| crystal | symmetry | theory | result |
|---|---|---|---|
| orthorhombic Li₂Na₂B₂O₅ | Cmcm | r2SCAN | boron 2p occupation number per atom 1.1; normalized first moment of the occupied B 2p projected density of states about the VBM -4.24 eV; oxygen 2p occupation number per atom 5.1; normalized first moment of the occupied O 2p projected density of states about the VBM -2.45 eV |
| ScTiIrGa | P4mm | r2SCAN | scandium 3d density of states at the Fermi energy per eV per scandium atom 0.75; titanium 3d density of states at the Fermi energy per eV per titanium atom 1.13; iridium 5d density of states at the Fermi energy per eV per iridium atom 0.65; gallium 4s density of states at the Fermi energy per eV per gallium atom 0.051; gallium 4p density of states at the Fermi energy per eV per gallium atom 0.15 |
| SrFePu2N4 | Cmcm | r2SCAN | strontium 4d density of states at the Fermi energy per eV per strontium atom 0.089; iron 3d density of states at the Fermi energy per eV per iron atom 0.39; plutonium 6d density of states at the Fermi energy per eV per plutonium atom 0.097; plutonium 5f density of states at the Fermi energy per eV per plutonium atom 0.95; nitrogen 2p density of states at the Fermi energy per eV per nitrogen atom 0.062 |
| Na3TmBr6 | C2 | r2SCAN+rVV10 shifted to the HSE06 gap | refractive index in the long-wavelength limit 1.74; high-frequency dielectric constant 3.03; optical constant n at 589 nm 1.77; zero-frequency electronic birefringence Δn(0) 0.008; birefringence Δn at 589 nm 0.009; reciprocal dispersive power 34 |
| monoclinic Zn₄CaGe₂ | P2/m | r2SCAN | density of states at the Fermi energy 0.20 per eV per atom |
| monoclinic Au₂BaGeSe₂S₂ | C2 | r2SCAN+rVV10 shifted to the HSE06 gap | b-axis refractive index at 589 nm 2.77; index of refraction at 589 nm almost perpendicular to the ab-plane 2.93; 589 nm refractive index along an indicatrix axis inclined at 10° to a 3.03 |
| tetragonal AgPd₄Y₅ | P4/mmm | r2SCAN | interband ε2 averaged over 800–2500 nm 10 |
| SrMgRh | P-62m | r2SCAN | energy width ΔE of the hyperbolic window 0.00 eV; interband ε2 averaged over 800–2500 nm 41 |
| triclinic Ga₂Au₂Cu₅ | P1̄ | r2SCAN | electric field gradient Vzz at Ga 7.17 ×10²¹ V/m²; Ga quadrupolar asymmetry parameter ηQ 0.97; modulus of the gallium nuclear quadrupole coupling e²Qq/h 29.6 MHz; Ga NQR frequency ν_NQR (highest line) 17.0 MHz |
| hexagonal Ga₄Ag₆Ca | P6̄m2 | r2SCAN | avg. Bader vol. (Ca) 15.4 Å^3; avg. Bader vol. (Ag) 20.3 Å^3; avg. Bader vol. (Ga) 17.1 Å^3 |
| orthorhombic MgSrRaSb₂ | Cmc2₁ | r2SCAN+rVV10 | electric field gradient Vzz at Ra 12.9 ×10²¹ V/m²; Ra quadrupolar asymmetry parameter ηQ 0.63; electric field gradient Vzz at Sr 3.29 ×10²¹ V/m²; Sr quadrupolar asymmetry parameter ηQ 0.25; modulus of the strontium nuclear quadrupole coupling e²Qq/h 24.2 MHz; Sr NQR frequency ν_NQR (highest line) 4.02 MHz |
| C3H3O3F4 | C2/c | r2SCAN+rVV10 | avg. Bader vol. (C) 4.3 Å^3; avg. Bader vol. (H) 1.5 Å^3; avg. Bader vol. (O) 17.5 Å^3; avg. Bader vol. (F) 14.4 Å^3 |